First-principles data

Within PBEsol, Na6PBi in P-6m2 (+2.25% biaxial strain in the (0001) plane, other dimensions held) is found to have an energy relative to the unstrained cell of 3.874 meV/atom and a mean in-plane stress, positive in tension of 1.193 GPa.